{"formula": "chlorine-passivated Si(100)-2×1 surface with one chlorine atom on each dimer atom", "case": "etch step (*Ge)(*Si)(*SiCl)SiCl + HCl(g) → (*Ge)(*SiCl)SiCl2 + *SiH (HCl breaking the Si-Si back bond; Ge in place of one of the site's Si neighbours), lateral cell size: 1.18 nm²", "xc": "RPBE//r²SCAN+rVV10", "remark": "not checked against measurements", "adsorption energy before reaction (negative if bound) [eV]": 0.07, "reaction energy (from the separated reactants to the product) [eV]": 0.90}
{"formula": "amorphous SiO2 (4.1 OH/nm²)", "case": "etch step (*O)3Si(OH) + HCl(g) → (*O)2SiCl(OH) + *OH (HCl breaking the Si-O back bond), site with one Si atom initially bonded to four O atoms (1.60, 1.63, 1.64, 1.64 Å), 1.45 nm² surface cell", "xc": "RPBE//r²SCAN+rVV10", "remark": "not checked against measurements; one patch of a glass that a learned potential made; one site of one small amorphous model; the surface is metastable, as it has a lower form", "adsorption energy before reaction (negative if bound) [eV]": -0.02, "reaction energy (from the separated reactants to the product) [eV]": 0.12, "reaction energy (from the separated reactants to the product, at the best site found) [eV]": -0.72}
{"formula": "otherwise H-passivated Si(001)-2×1 surface", "case": "reaction SiH2Cl2(g) → SiH2Cl* + Cl* (dissociative adsorption) at the two atoms of one dimer (bare Ge and bare Ge), 2.36 nm² simulation cell", "xc": "r²SCAN+rVV10", "remark": "not checked against measurements", "adsorption energy before reaction (negative if bound) [eV]": -0.41, "reaction energy (from the separated reactants to the product) [eV]": -1.68}